crystal & space group & method & remark & energy of mixing from FeTe2 and FeS2 in the Pnnm structure [meV/atom] \\
\hline
FeTeS & No. 31 & r²SCAN & doubtful: it includes the strain energy of another functional's geometry & 94.34 \\